Calculated properties

Calculations on GeSn2 (P3m1) (+1.5% uniaxial strain along [0001]) with DFT-r2SCAN yield a volume per atom of 31.4 A^3/atom.